Compound; Case; Functional; Remark; ΔE_seg (reference: most stable solute site in bulk Al, negative = segregation favored) [eV]
Cu diffusion along the Σ19 (331)[1-10] symmetric tilt grain boundary in fcc Al; -; RPBE; the same calculation in r2SCAN missed its lab check; -0.29
Si atom migration along the coincidence-matched Al(111)/TiN(111) heterointerface with Ti-terminated TiN; matched at 13:12 surface cells, rotated by 16.1°, TiN strained by -1.7% and -1.7%; GGA-PBEsol; "the same calculation in r2SCAN missed its lab check; an idealized interface"; -0.50